| formula | symmetry | case | method | remark | result |
|---|---|---|---|---|---|
| Sn2CuAu | P-3m1, no. 164 | -3.6% uniaxial deformation along [0001], cell otherwise fixed | DFT-PBEsol | doubtful | ΔE vs. the undeformed cell 16.56 meV per atom |
| AlTa3C | Pm-3m, no. 221 | - | SevenNet-l3i5 (machine-learned potential) | without LO-TO splitting | highest phonon wavenumber at q = 0 (without LO–TO splitting) 542 cm⁻¹ |
| Fe2SeTe | P4mm | - | DFT (LDA) | - | average volume per atom 18.3 Å³/atom |
| C2Si3 | C2/m | - | DFT-r2SCAN | - | N(E) within ~0.2 eV of EF 0.116 states/eV per atom |
| CaZnMnO4 | I4mm | - | DFT-PBEsol | - | hole conductivity effective mass (directional harmonic mean) 2.147 m₀; maximum local spin moment 2.480 μ_B |
| MoS2 | P-3m1, no. 164 | with the lattice vectors of MoSe2 | rev-vdW-DF2 | - | average nearest-neighbor distance ⟨dNN⟩ 2.444 Å; average of the 3 shortest interatomic distances from the S site 2.444 Å |
| InCaAs | P-62m, no. 189 | - | MS2 | doubtful: it includes the strain energy of another functional's geometry | E_f -0.57 eV atom⁻¹ |
| L12 Ni3Ge | Pm-3m | - | PW91 | doubtful | N(E) within ~0.2 eV of EF 0.494 states/eV per atom |